Computed values

At the rev-vdW-DF2 level, WMoO6 in Pm shows a formation energy of -2.15 eV per atom.
At the WC level, a neutral Si vacancy in Mg2Si in Fm-3m (48-atom cell) shows a total magnetic moment per cell of 0.000 Bohr magnetons and a largest single-site spin moment (m<sub>max</sub>) of 0.000 Bohr magnetons.
According to DFT-LDA, the neutral v<sub>Ge</sub> defect in GaMn<sub>4</sub>Ge<sub>3</sub> in R3, No. 146 (32-atom cell) (remark: doubtful: the pseudopotential, basis or grid may have caused an error) has a total magnetic moment per cell of 34.66 Bohr magnetons and a largest single-site spin moment (m<sub>max</sub>) of 2.795 Bohr magnetons.
According to hybrid DFT (HSE06), SnGeTe in P2<sub>1</sub>/m, No. 11 (remark: doubtful: it includes the strain energy of another functional's geometry) has an energy of mixing ΔE<sub>mix</sub> (reference states: Sn<sub>2</sub>Te and Ge<sub>2</sub>Te, both in space group Cmcm) of 78.04 meV atom⁻¹.
According to r2SCAN+rVV10, AlNi<sub>3</sub> (100) in Pmmn, No. 59 (6.1 Å film) has a density of states N(E) averaged over approximately E<sub>F</sub> ± 0.2 eV of 1.415 states/eV per atom.
According to AM05, the (100) surface of CaPtAl in P4/nmm (6.3 Å film) (remark: doubtful) has a density of states N(E) averaged over approximately E<sub>F</sub> ± 0.2 eV of 0.442 states/eV per atom.
At the SevenNet-l3i5 (machine-learned potential) level, NiInSb in F-43m, No. 216 shows a polycrystalline shear modulus in the Voigt-Reuss-Hill approximation of 16.88 GPa, a Young's modulus E in the Hill approximation of 47.28 GPa, an elastic tensor component C<sub>11</sub> of 123.9 GPa, an elastic tensor component C<sub>12</sub> of 57.38 GPa, an elastic tensor component C<sub>44</sub> of 10.32 GPa and a Poisson's ratio (Hill) of 0.401.
At the SCAN+rVV10 level, the neutral v<sub>N</sub> defect (next to 1 Ga and 5 Sc) in GaSc<sub>3</sub>N<sub>4</sub> in C2/m, No. 12 (32-atom cell, from the pure elements) (remark: doubtful: it includes the strain energy of another functional's geometry) shows a defect formation energy of 3.98 eV.
According to DFT (PBEsol), Au<sub>4</sub>Pd<sub>2</sub>Sr (100) in I4/mmm, No. 139 (10.4 Å film) has a specific surface energy of 1.16 J/m^2.
According to PBEsol+D3(BJ), Zn<sub>3</sub>HgTe<sub>4</sub> (010) in Cm, No. 8 (6.5 Å film) has a computed smallest direct gap of 1.656 eV.
According to hybrid DFT (HSE06), Mn substituting for Mg in MgTa2O6 in P42/mnm (1 in 4) (remark: doubtful: differences from other cells or methods may come from unequal k-meshes, smearings or other settings) has a largest single-site spin moment (m<sub>max</sub>) of 4.371 Bohr magnetons.
According to r2SCAN+SOC, Ga<sub>8</sub>Cu<sub>3</sub>Pd<sub>2</sub> (010) in Cmmm, No. 65 (12.3 Å film) (remark: doubtful) has a density of states N(E) averaged over approximately E<sub>F</sub> ± 0.2 eV of 0.261 states/eV per atom.
At the DFT (r2SCAN) level, Mo3WPt8 in Immm shows a formation energy of -0.19 eV per atom.
According to DFT-LDA, CrB-type SrGe (001) in Cmcm, No. 63 (6.2 Å film) (remark: doubtful: it includes the strain energy of another functional's geometry) has a specific surface energy of 0.84 J/m^2.
At the BEEF-vdW level, Ba2CuZn in P63/mmc shows a computed E<sub>g</sub> of 0.00 eV.
According to rVV10, the Sb<sub>Te</sub> defect (site 3 of 8) in VMoW<sub>2</sub>Te<sub>8</sub> in P3m1, No. 156 (1 in 24) (remark: doubtful: this method may have relaxed the cell to another structure than the given one) has a substitutional energy of 1.05 eV.
At the MACE-MPA-0 (machine-learned potential) level, Al<sub>9</sub>Ir<sub>2</sub>Ca in P6/mmm, No. 191 shows an elastic tensor component C<sub>44</sub> of 49.75 GPa and a Poisson's ratio (Hill) of 0.316.
According to MS1, Zn<sub>3</sub>S<sub>2</sub>Te (100) in Imm2, No. 44 (9.9 Å film) (remark: doubtful: it includes the strain energy of another functional's geometry) has a specific surface energy of 0.32 J/m^2.
According to hybrid DFT (HSE06), In<sub>5</sub>N<sub>3</sub>P<sub>2</sub> (11-20) in R3m, No. 160 (3.7 Å film) has an ionization potential of 5.90 eV.
According to DFT (r2SCAN), the Nb<sub>Si</sub> defect in 2H-Si (1 in 36) has a lattice parameter a of 3.845 Å, a c lattice constant of 6.375 Å, an avg. dopant–NN distance (4 neighbors) of 2.510 Å and an atomic volume change ΔΩ/Ω<sub>0</sub> of 1.447 %.
At the rev-vdW-DF2 level, Ag<sub>2</sub>Au<sub>5</sub>Pd<sub>2</sub> (100) in C2/m, No. 12 (8.5 Å film) (remark: doubtful) shows a work function φ of 5.17 eV.
At the SevenNet-0 (machine-learned potential) level, Cd<sub>3</sub>Mg<sub>3</sub>SSe<sub>5</sub> in Cm, No. 8 shows a v<sub>t</sub> (polycrystal) of 1.947 km/s and a Debye characteristic temperature from elastic data of 215.0 K.
According to DFT (r2SCAN), NiSrSi<sub>2</sub> (10-10) in R-3m, No. 166 (4.5 Å film) has a computed E<sub>g</sub> of 0.00 eV.
At the PET-OMat-S (machine-learned potential) level, Si<sub>2</sub>GeSn in P2/m, No. 10 shows a formation energy of 0.14 eV per atom.